First-principles data

At the PBE0-D3(BJ)//ωB97X-D3(BJ) level, gaseous TiCl3(NSi2H6) (name: trichloro(disilylamido)titanium) (remark: not checked against measurements; the ion is at best metastable) shows an adiabatic ionization energy of 9.41 eV. At the ωB97M-V//ωB97X-D3(BJ) level, gaseous SiCl2(dmp) (name: dichloro(3-dimethylaminopropyl)silicon) (remark: not checked against measurements) shows an adiabatic ionization energy of 4.45 eV. At the CCSD(T)//ωB97X-D3(BJ) level, gaseous Rh(NMe2) (name: (dimethylamido)rhodium) (remark: not checked against measurements; a ground state's spin is unsure) shows an adiabatic ionization energy of 6.83 eV. According to ωB97M-V//ωB97X-D3(BJ), gaseous Ti(tBu)Cl2 (name: (tert-butyl)dichlorotitanium) (remark: not checked against measurements) has an adiabatic ionization energy of 7.21 eV.